First-principles data

When AlBN2 in Cm, no. 8 is calculated with PET-MAD-S 1.6+D3(BJ) (machine-learned potential), the ΔE_mix vs. P63mc BN and P63mc AlN is 346.8 meV/atom.